DFT results

Compound & Symmetry & Case & Theory & Remark & Electron affinity [eV] \\
\hline
Cs2LiFeCl6 & Fm-3m & (110) surface, 14.1 Å film & PBEsol & not the ground state & 5.87 \\
RbBeCl$_{3}$ & Cmc2$_{1}$, orthorhombic & (010) surface plane, 13.7 Å thick film & r2SCAN & - & 1.15 \\
In$_{4}$AlSb$_{5}$ & I$\bar{4}$m2, tetragonal & (100) surface plane, 4.6 Å thick film & r2SCAN & - & 3.72 \\
Pb$_{3}$Se$_{2}$Te & P2/m, monoclinic & (110) surface plane, 11.4 Å thick film & r2SCAN & - & 4.06 \\
La2CoNiO6 & R-3 & (11-20) surface, 10.9 Å film & r2SCAN & - & 5.11 \\
LaAuSTe & R$\bar{3}$m, rhombohedral & isolated sheet, 1 monolayer & HSE12s & doubtful & 4.77 \\
HgZn$_{3}$Se$_{4}$ & P3m1, trigonal & (11$\bar{2}$0) surface plane, 10.1 Å thick film & LDA & - & 4.59 \\
SnPt$_{3}$S$_{4}$Se$_{4}$ & Cm, monoclinic & isolated sheet, 1 monolayer & rVV10 & doubtful & 4.93 \\